Relaxed structures from a DFT study of interstitial Na at the Zn core of the 30° Shockley partial in ZnTe (F-43m)

They can include metastable forms and reference structures, such as a clean host or a free molecule. Learned potentials proposed many of the starting structures, and made any amorphous part.

The defect in the perfect supercell (NaTe288Zn288, charge -1), relaxed in r2SCAN:
577
Lattice="22.469 -21.184 0 22.469 21.184 0 0 0 17.2967" pbc="T T T"
Zn 22.475 -21.174 0.003
Te 22.466 -18.529 0.002
Zn 24.964 -17.649 0.001
Te 17.471 -14.994 0.003
Te 24.959 -15.002 0.001
Zn 19.968 -14.113 0.002
Zn 27.454 -14.122 0.001
Te 12.478 -11.467 0.001
Te 19.966 -11.467 0
Te 27.451 -11.474 0.001
Zn 14.975 -10.586 0.001
Zn 22.462 -10.587 0
Zn 29.945 -10.596 0.003
Te 14.976 -7.939 0
Te 22.46 -7.94 0
Te 29.93 -7.946 0.005
Zn 9.986 -7.056 0.001
Zn 17.471 -7.057 0
Zn 24.954 -7.058 -0.001
Zn 32.411 -7.05 0.033
Te 9.984 -4.41 0.001
Te 17.472 -4.41 0
Te 24.959 -4.411 -0.001
Te 32.441 -4.407 0.002
Te 39.952 -4.395 0.019
Zn 4.997 -3.526 0.001
Zn 12.48 -3.529 0
Zn 19.968 -3.529 -0.001
Zn 27.452 -3.527 0.001
Zn 34.926 -3.513 0.029
Te 4.991 -0.88 0.001
Te 12.479 -0.881 0
Te 19.969 -0.882 -0.001
Te 27.456 -0.88 -0.001
Te 34.941 -0.871 0.004
Te 42.442 -0.872 0.005
Zn 7.489 0.002 0.001
Zn 14.975 -0.001 -0.001
Zn 22.465 0 -0.001
Zn 29.949 0.007 0
Zn 37.423 0.04 0.035
Te 7.484 2.649 0.001
Te 14.975 2.648 -0.001
Te 22.467 2.647 -0.001
Te 29.954 2.652 0
Te 37.438 2.677 0.008
Zn 9.981 3.528 -0.001
Zn 17.473 3.524 0
Zn 24.963 3.53 0
Zn 32.448 3.539 0.002
Zn 39.941 3.546 0.004
Te 9.978 6.177 -0.001
Te 17.474 6.175 0.001
Te 24.965 6.178 -0.001
Te 32.451 6.184 0.001
Zn 19.973 7.049 -0.001
Zn 12.475 7.051 0.001
Zn 27.461 7.063 0
Zn 34.946 7.071 0.002
Te 12.474 9.704 0.002
Te 19.977 9.703 0
Te 27.462 9.711 0
Zn 14.975 10.558 0.001
Zn 22.476 10.587 0.001
Zn 29.959 10.595 0.001
Te 14.962 13.226 0.016
Te 22.477 13.238 0.002
Te 29.959 13.243 0.001
Zn 24.977 14.126 0.001
Te 24.967 16.773 0.002
Zn 20.003 17.67 0.001
Zn 17.557 14.059 0.148
Zn 21.218 -17.645 2.163
Te 21.215 -14.999 2.164
Te 28.704 -15.003 2.163
Zn 16.222 -14.113 2.165
Zn 23.712 -14.118 2.162
Te 16.223 -11.467 2.163
Te 23.708 -11.472 2.162
Te 31.199 -11.476 2.162
Zn 11.231 -10.585 2.163
Zn 18.719 -10.585 2.163
Zn 26.203 -10.59 2.164
Zn 33.692 -10.597 2.166
Te 11.233 -7.938 2.162
Te 18.718 -7.939 2.162
Te 26.197 -7.943 2.164
Te 33.692 -7.946 2.166
Zn 13.729 -7.056 2.162
Zn 21.213 -7.057 2.162
Zn 28.687 -7.059 2.168
Zn 36.177 -7.05 2.187
Te 6.241 -4.41 2.163
Te 13.729 -4.409 2.162
Te 21.216 -4.41 2.161
Te 28.699 -4.411 2.163
Te 36.19 -4.408 2.172
Zn 8.738 -3.527 2.163
Zn 16.224 -3.528 2.161
Zn 23.711 -3.529 2.162
Zn 31.19 -3.522 2.168
Zn 38.675 -3.51 2.189
Te 1.248 -0.877 2.165
Te 8.735 -0.88 2.163
Te 16.224 -0.881 2.161
Te 23.713 -0.882 2.16
Te 31.197 -0.876 2.163
Te 38.693 -0.87 2.167
Zn 3.747 0.005 2.164
Zn 11.232 0 2.162
Zn 18.721 -0.001 2.161
Zn 26.208 0.002 2.161
Zn 33.689 0.012 2.17
Zn 41.193 0.014 2.169
Te 11.23 2.648 2.161
Te 18.722 2.647 2.161
Te 26.211 2.649 2.161
Te 3.741 2.652 2.163
Te 33.696 2.657 2.164
Te 41.188 2.657 2.164
Zn 6.238 3.533 2.163
Zn 13.726 3.526 2.162
Zn 21.219 3.526 2.161
Zn 28.706 3.534 2.162
Zn 36.188 3.552 2.171
Te 13.726 6.176 2.163
Te 21.221 6.175 2.161
Te 28.708 6.181 2.162
Te 36.193 6.194 2.167
Zn 16.223 7.049 2.164
Zn 8.731 7.059 2.162
Zn 23.718 7.058 2.161
Zn 31.204 7.067 2.163
Te 16.224 9.703 2.167
Te 23.72 9.708 2.162
Te 31.205 9.714 2.163
Zn 18.73 10.543 2.173
Zn 26.217 10.594 2.162
Te 18.777 13.201 2.245
Te 26.218 13.242 2.163
Zn 21.268 14.132 2.174
Zn 28.715 14.127 2.162
Te 21.225 16.775 2.167
Zn 23.727 17.662 2.166
Zn 22.47 -21.176 4.326
Te 22.464 -18.53 4.325
Zn 24.962 -17.649 4.324
Te 17.47 -14.998 4.327
Te 24.959 -15.002 4.324
Zn 19.966 -14.117 4.326
Zn 27.456 -14.12 4.325
Te 12.478 -11.465 4.326
Te 19.965 -11.47 4.325
Te 27.454 -11.472 4.324
Zn 14.975 -10.585 4.325
Zn 22.46 -10.589 4.324
Zn 29.949 -10.591 4.324
Te 14.975 -7.938 4.324
Te 22.458 -7.942 4.325
Te 29.947 -7.943 4.323
Zn 9.988 -7.055 4.324
Zn 17.47 -7.057 4.324
Zn 24.952 -7.058 4.326
Zn 32.439 -7.056 4.328
Te 9.985 -4.408 4.325
Te 17.472 -4.41 4.324
Te 24.958 -4.411 4.324
Te 32.444 -4.409 4.325
Te 39.944 -4.407 4.328
Zn 4.998 -3.525 4.326
Zn 12.482 -3.528 4.324
Zn 19.967 -3.529 4.323
Zn 27.452 -3.527 4.325
Zn 34.934 -3.519 4.336
Te 4.992 -0.879 4.326
Te 12.48 -0.881 4.324
Te 19.969 -0.882 4.323
Te 27.455 -0.88 4.324
Te 34.944 -0.875 4.327
Te 42.439 -0.877 4.326
Zn 7.489 0.004 4.325
Zn 14.976 -0.001 4.324
Zn 22.465 -0.001 4.322
Zn 29.948 0.007 4.326
Zn 37.438 0.015 4.33
Te 14.976 2.648 4.324
Te 22.468 2.646 4.322
Te 7.486 2.651 4.325
Te 29.953 2.653 4.325
Te 37.441 2.659 4.326
Zn 9.983 3.53 4.324
Zn 17.473 3.525 4.324
Zn 24.963 3.531 4.323
Zn 32.447 3.54 4.326
Zn 39.939 3.54 4.327
Te 9.982 6.179 4.324
Te 17.475 6.175 4.325
Te 24.966 6.178 4.323
Te 32.451 6.186 4.326
Zn 19.976 7.043 4.329
Zn 12.477 7.058 4.324
Zn 27.462 7.064 4.323
Zn 34.945 7.074 4.328
Te 12.478 9.709 4.324
Te 19.983 9.692 4.334
Te 27.463 9.711 4.324
Zn 14.972 10.586 4.329
Zn 22.478 10.586 4.326
Zn 29.959 10.597 4.324
Te 14.973 13.238 4.329
Te 22.489 13.236 4.336
Te 29.962 13.244 4.324
Zn 24.984 14.127 4.33
Te 24.969 16.774 4.327
Zn 19.975 17.662 4.328
Zn 17.46 14.133 4.354
Zn 21.217 -17.646 6.487
Te 21.215 -15 6.488
Te 28.704 -15.003 6.487
Zn 16.221 -14.115 6.488
Zn 23.712 -14.118 6.486
Te 16.221 -11.469 6.487
Te 23.709 -11.471 6.486
Te 31.2 -11.474 6.485
Zn 11.23 -10.582 6.487
Zn 18.718 -10.587 6.487
Zn 26.205 -10.589 6.486
Zn 33.693 -10.592 6.484
Te 11.232 -7.936 6.487
Te 18.716 -7.94 6.486
Te 26.204 -7.941 6.485
Te 33.694 -7.943 6.485
Zn 13.729 -7.056 6.487
Zn 21.21 -7.058 6.485
Zn 28.698 -7.059 6.485
Zn 36.185 -7.057 6.487
Te 6.244 -4.41 6.487
Te 13.728 -4.41 6.487
Te 21.214 -4.411 6.485
Te 28.701 -4.411 6.486
Te 36.194 -4.41 6.488
Zn 8.74 -3.526 6.487
Zn 16.224 -3.528 6.486
Zn 23.709 -3.528 6.485
Zn 31.193 -3.524 6.486
Zn 38.687 -3.517 6.486
Te 1.247 -0.878 6.487
Te 8.736 -0.878 6.487
Te 16.224 -0.881 6.486
Te 23.712 -0.881 6.485
Te 31.2 -0.877 6.486
Te 38.692 -0.873 6.487
Zn 3.745 0.005 6.488
Zn 11.233 0.001 6.486
Zn 18.721 -0.002 6.485
Zn 26.206 0.003 6.484
Zn 33.692 0.011 6.487
Zn 41.19 0.01 6.488
Te 11.232 2.649 6.486
Te 18.722 2.646 6.485
Te 26.21 2.65 6.486
Te 3.74 2.652 6.486
Te 33.697 2.656 6.487
Te 41.189 2.655 6.487
Zn 6.237 3.533 6.486
Zn 13.728 3.529 6.485
Zn 21.221 3.52 6.486
Zn 28.704 3.536 6.486
Zn 36.192 3.542 6.487
Te 13.728 6.179 6.486
Te 21.227 6.166 6.486
Te 28.707 6.183 6.486
Te 36.194 6.188 6.488
Zn 8.732 7.06 6.485
Zn 16.225 7.054 6.485
Zn 23.721 7.056 6.486
Zn 31.203 7.068 6.487
Te 16.226 9.707 6.486
Te 23.725 9.705 6.487
Te 31.204 9.715 6.487
Zn 18.724 10.581 6.486
Zn 26.221 10.592 6.487
Te 18.732 13.234 6.485
Te 26.228 13.24 6.488
Zn 21.23 14.127 6.487
Zn 28.722 14.127 6.487
Te 21.223 16.774 6.487
Zn 23.723 17.66 6.487
Zn 22.47 -21.176 8.648
Te 22.464 -18.53 8.649
Zn 24.962 -17.649 8.648
Te 17.47 -14.998 8.649
Te 24.959 -15.002 8.648
Zn 19.967 -14.116 8.649
Zn 27.456 -14.121 8.648
Te 12.478 -11.465 8.648
Te 19.965 -11.47 8.649
Te 27.454 -11.473 8.647
Zn 14.974 -10.586 8.649
Zn 22.46 -10.588 8.647
Zn 29.948 -10.592 8.646
Te 14.975 -7.939 8.649
Te 22.457 -7.941 8.647
Te 29.947 -7.943 8.646
Zn 17.47 -7.057 8.648
Zn 24.951 -7.058 8.644
Zn 32.439 -7.057 8.641
Te 9.985 -4.409 8.65
Te 17.471 -4.41 8.648
Te 24.956 -4.411 8.647
Te 32.445 -4.41 8.647
Te 39.945 -4.408 8.644
Zn 4.998 -3.525 8.649
Zn 12.482 -3.528 8.649
Zn 19.967 -3.529 8.648
Zn 27.45 -3.527 8.646
Zn 34.935 -3.519 8.639
Te 4.992 -0.879 8.649
Te 12.48 -0.88 8.648
Te 19.969 -0.882 8.648
Te 27.454 -0.88 8.646
Te 34.944 -0.875 8.648
Te 42.44 -0.877 8.649
Zn 7.489 0.004 8.648
Zn 14.976 -0.001 8.647
Zn 22.465 -0.002 8.648
Zn 29.947 0.008 8.645
Zn 37.438 0.015 8.642
Te 14.976 2.648 8.647
Te 22.468 2.645 8.649
Te 7.485 2.651 8.648
Te 29.953 2.654 8.648
Te 37.442 2.659 8.648
Zn 9.982 3.53 8.647
Zn 17.473 3.525 8.646
Zn 24.963 3.529 8.648
Zn 32.447 3.54 8.648
Zn 39.939 3.541 8.647
Te 9.982 6.179 8.647
Te 17.475 6.174 8.646
Te 24.966 6.177 8.649
Te 32.45 6.186 8.649
Zn 19.976 7.043 8.644
Zn 12.477 7.058 8.646
Zn 27.462 7.062 8.649
Zn 34.944 7.073 8.648
Te 12.476 9.709 8.646
Te 19.983 9.692 8.638
Zn 14.971 10.586 8.644
Zn 22.478 10.586 8.646
Zn 29.96 10.596 8.65
Te 14.974 13.238 8.645
Te 22.488 13.236 8.638
Zn 17.461 14.134 8.616
Zn 24.983 14.127 8.645
Te 24.969 16.774 8.648
Zn 19.975 17.662 8.644
Zn 9.987 -7.055 8.65
Te 27.464 9.71 8.65
Te 29.961 13.243 8.651
Te 18.777 13.203 10.726
Zn 21.218 -17.645 10.811
Te 21.214 -15 10.812
Te 28.704 -15.003 10.81
Zn 16.223 -14.113 10.81
Zn 23.711 -14.119 10.809
Te 16.223 -11.467 10.811
Te 23.708 -11.472 10.809
Te 31.198 -11.476 10.808
Zn 11.232 -10.586 10.811
Zn 18.718 -10.585 10.811
Zn 26.203 -10.59 10.808
Zn 33.691 -10.597 10.803
Te 11.232 -7.939 10.812
Te 18.717 -7.938 10.81
Te 26.196 -7.943 10.806
Te 33.691 -7.945 10.805
Zn 13.728 -7.057 10.811
Zn 21.213 -7.058 10.81
Zn 28.686 -7.058 10.8
Zn 36.176 -7.049 10.785
Te 6.242 -4.41 10.812
Te 13.728 -4.41 10.811
Te 21.215 -4.411 10.81
Te 28.699 -4.41 10.808
Te 36.191 -4.407 10.804
Zn 8.739 -3.527 10.811
Zn 16.224 -3.529 10.81
Zn 23.71 -3.529 10.81
Zn 31.19 -3.522 10.804
Zn 38.677 -3.513 10.783
Te 1.248 -0.878 10.809
Te 8.735 -0.88 10.811
Te 16.224 -0.881 10.809
Te 23.713 -0.883 10.81
Te 31.197 -0.877 10.808
Te 38.692 -0.872 10.806
Zn 3.747 0.006 10.81
Zn 11.232 0 10.81
Zn 18.721 -0.001 10.809
Zn 26.207 0.002 10.809
Zn 33.689 0.012 10.804
Zn 41.192 0.013 10.806
Te 11.23 2.648 10.809
Te 18.722 2.647 10.809
Te 26.211 2.649 10.811
Te 3.741 2.652 10.81
Te 33.696 2.657 10.81
Te 41.188 2.656 10.809
Zn 6.238 3.533 10.81
Zn 13.727 3.526 10.808
Zn 21.219 3.526 10.81
Zn 28.705 3.535 10.81
Zn 36.188 3.551 10.803
Te 13.726 6.176 10.808
Te 21.221 6.175 10.811
Te 28.708 6.182 10.812
Te 36.194 6.194 10.809
Zn 16.224 7.048 10.807
Zn 8.732 7.058 10.808
Zn 23.718 7.058 10.81
Zn 31.203 7.066 10.812
Te 16.224 9.702 10.805
Te 23.721 9.707 10.81
Te 31.205 9.713 10.812
Zn 18.73 10.544 10.799
Zn 26.218 10.594 10.811
Te 26.218 13.242 10.812
Zn 21.268 14.132 10.799
Zn 28.715 14.127 10.812
Te 21.225 16.775 10.806
Zn 23.727 17.661 10.808
Zn 17.559 14.067 12.821
Zn 32.408 -7.051 12.936
Zn 34.926 -3.513 12.945
Zn 37.422 0.038 12.939
Te 22.466 -18.529 12.973
Zn 24.963 -17.648 12.972
Te 17.471 -14.994 12.974
Te 24.959 -15.002 12.971
Zn 19.968 -14.114 12.973
Zn 27.454 -14.122 12.972
Te 12.478 -11.467 12.974
Te 19.967 -11.468 12.972
Te 27.45 -11.474 12.971
Zn 14.974 -10.586 12.973
Zn 22.463 -10.587 12.972
Zn 29.944 -10.596 12.967
Te 14.975 -7.939 12.973
Te 22.46 -7.94 12.972
Te 29.928 -7.946 12.963
Zn 9.986 -7.057 12.974
Zn 17.47 -7.057 12.972
Zn 24.955 -7.058 12.971
Te 9.984 -4.41 12.974
Te 17.471 -4.41 12.973
Te 24.959 -4.411 12.972
Te 32.44 -4.408 12.97
Te 39.951 -4.393 12.955
Zn 4.997 -3.526 12.973
Zn 12.48 -3.529 12.973
Zn 19.967 -3.529 12.972
Zn 27.452 -3.527 12.97
Te 4.991 -0.88 12.973
Te 12.479 -0.881 12.972
Te 19.968 -0.882 12.972
Te 27.457 -0.88 12.971
Te 34.94 -0.872 12.97
Te 42.442 -0.873 12.97
Zn 0.006 0.009 12.971
Zn 7.488 0.002 12.973
Zn 14.976 -0.002 12.972
Zn 22.464 -0.001 12.972
Zn 29.95 0.006 12.971
Te 7.485 2.65 12.972
Te 14.975 2.647 12.971
Te 22.467 2.646 12.972
Te 29.954 2.652 12.972
Te 37.439 2.676 12.966
Zn 9.982 3.528 12.97
Zn 17.472 3.524 12.971
Zn 24.962 3.53 12.972
Zn 32.448 3.539 12.972
Zn 39.942 3.545 12.969
Te 9.979 6.176 12.971
Te 17.474 6.174 12.971
Te 24.965 6.178 12.973
Te 32.452 6.184 12.974
Zn 12.476 7.05 12.97
Zn 19.973 7.048 12.973
Zn 27.46 7.063 12.973
Zn 34.947 7.071 12.973
Te 12.473 9.704 12.967
Te 19.976 9.702 12.971
Te 27.462 9.711 12.974
Zn 14.973 10.556 12.971
Zn 22.476 10.586 12.972
Zn 29.959 10.596 12.973
Te 14.964 13.226 12.954
Te 22.477 13.237 12.972
Te 29.959 13.243 12.974
Zn 24.977 14.127 12.974
Te 24.967 16.774 12.972
Zn 20.002 17.669 12.971
Zn 21.227 -17.635 15.135
Te 21.219 -14.991 15.136
Te 28.697 -15.009 15.135
Zn 16.222 -14.113 15.136
Zn 23.716 -14.114 15.134
Te 16.222 -11.468 15.135
Te 23.711 -11.468 15.134
Te 31.182 -11.488 15.133
Zn 11.231 -10.585 15.136
Zn 18.718 -10.586 15.134
Zn 26.206 -10.588 15.135
Te 33.585 -7.981 15.133
Te 11.232 -7.939 15.136
Te 18.718 -7.939 15.134
Te 26.202 -7.941 15.134
Zn 13.728 -7.057 15.135
Zn 21.213 -7.059 15.134
Zn 28.694 -7.057 15.133
Zn 36.011 -7.119 15.13
Te 6.241 -4.411 15.135
Te 13.728 -4.41 15.135
Te 21.215 -4.412 15.134
Te 28.701 -4.411 15.134
Te 36.172 -4.393 15.135
Zn 8.738 -3.527 15.135
Zn 16.224 -3.529 15.135
Zn 23.71 -3.529 15.134
Zn 31.19 -3.523 15.134
Zn 38.693 -3.335 15.14
Te 1.246 -0.877 15.135
Te 8.735 -0.88 15.135
Te 16.224 -0.881 15.134
Te 23.713 -0.882 15.134
Te 31.2 -0.878 15.134
Te 38.692 -0.761 15.136
Zn 3.746 0.004 15.136
Zn 11.232 0 15.134
Zn 18.72 -0.001 15.134
Zn 26.207 0.002 15.133
Zn 33.691 0.012 15.135
Zn 41.229 0.038 15.136
Te 3.738 2.65 15.134
Te 11.23 2.648 15.134
Te 18.721 2.647 15.134
Te 26.21 2.649 15.134
Te 33.697 2.656 15.135
Te 41.196 2.676 15.135
Zn 6.235 3.528 15.134
Zn 13.726 3.525 15.133
Zn 21.218 3.525 15.134
Zn 28.705 3.534 15.134
Zn 36.189 3.545 15.135
Te 13.725 6.176 15.134
Te 21.222 6.174 15.134
Te 28.708 6.181 15.135
Te 36.194 6.19 15.136
Zn 8.723 7.047 15.133
Zn 16.224 7.041 15.134
Zn 23.718 7.058 15.134
Zn 31.204 7.066 15.136
Te 16.224 9.698 15.135
Te 23.719 9.708 15.135
Te 31.205 9.713 15.136
Zn 11.211 10.545 15.133
Zn 18.723 10.558 15.134
Zn 26.217 10.594 15.135
Te 18.742 13.227 15.133
Te 26.217 13.242 15.136
Zn 21.253 14.134 15.135
Zn 28.715 14.126 15.135
Na 16.218 15.012 15.133
Te 21.228 16.776 15.134
Zn 23.733 17.663 15.136
